First-principles data

monoclinic TiNbVTaO8 (Pm)
functional: DFT (r2SCAN)
remark: doubtful: the cell and its end members may not have kept one structure
formation energy referenced to the Pm phases of TiNb2TaO8 and TiV2TaO8: -46.39 meV atom⁻¹